DFT results

According to HSE06, a 2D sheet of Br6Mn2Pb has a calculated widest gap in the density of states around E_F of 4.374 eV, a calculated energy separation between the highest filled and lowest empty states of 4.374 eV and a maximum local spin moment of 4.578 Bohr magnetons.

According to MACE-MPA-0+D3(BJ) (machine-learned potential), a 2D sheet of 6H-plumbous iodide (2 layers) has a cleavage energy E_cl of 0.19 J/m².

According to r2SCAN, GaRh2SiY in P4/nmm has an enthalpy of formation of -1.06 eV per atom.

According to PBEsol, Fe_Hf⁰ (8-fold site) in FeHf4Zn3 in P4/mmm (32-atom cell, from the pure elements) (remark: doubtful) has a defect formation enthalpy ΔH_f of 1.17 eV.

At the PBEsol level, Ge_Al (next to 12 Al) in Al4Cu in I4/mmm (1 in 20) shows an electronic DOS in a window of about ±0.4 eV centered on the Fermi energy of 0.333 states/eV per atom.

At the LDA level, Sn_V in body-centered cubic vanadium metal (1 in 32) (remark: doubtful: it includes the strain energy of another functional's geometry) shows a substitutional energy of -0.21 eV.

At the MACE-MPA-0 (machine-learned potential) level, P_As⁰ (site 2 of 5) in Al2As5Ga6P3 in Pm (32-atom cell, from the pure elements) shows a defect formation enthalpy ΔH_f of -0.19 eV.

At the HISS level, S_N (next to 2 Ru) in La2N3Ru in Immm (1 in 15) (remark: doubtful: the run may have ended in a false, metastable or unconverged electronic or spin state) shows an electronic DOS in a window of about ±0.4 eV centered on the Fermi energy of 0.251 states/eV per atom.

According to LDA, Tl_In in BiInTe2 in R3m (1 in 7) has a substitutional energy of -0.20 eV.

At the rVV10 level, Bi2PoSe2 in R3m shows an enthalpy of formation of -0.31 eV per atom.

At the HSE06 level, Hg_Sb (site 1 of 3) in BiS6Sb3 in P21/m (1 in 12) shows a calculated widest gap in the density of states around E_F of 1.464 eV and a calculated energy separation between the highest filled and lowest empty states of 0.000 eV.

At the r2SCAN level, CSi7 in C2/m shows a density ρ of 2.330 g/cm^3, an average distance from each atom to its closest neighbor of 2.166 angstrom and a mean bond length at the C site for 6-fold coordination of 2.173 angstrom.

According to HSE06, the (010) GaInTe3 surface in P21/c (8.1 Å film) has an average distance from each atom to its closest neighbor of 2.619 angstrom, a film thickness (nucleus to nucleus) of 7.281 angstrom and a closest atom–atom distance of 2.510 angstrom.

At the HSE06 level, Mo substituting for Ta in BaTa2O6 in C2/m (1 in 12) shows a lattice parameter a of 9.951 angstrom, a lattice parameter b of 3.913 angstrom, a length of lattice vector c of 7.855 angstrom, a mean dopant-site bond length (CN = 6) of 1.989 angstrom and a relative variation of the volume per atom of -0.319 %.

At the rVV10 level, Ta substituting for Th in ThPbI5Br in Cc (1 in 4) shows a calculated energy separation between the highest filled and lowest empty states of 0.149 eV.

According to PBEsol, the (100) surface of TlCuBiCl6 in C2 (13.8 Å film) has a CBM depth below vacuum of 6.21 eV.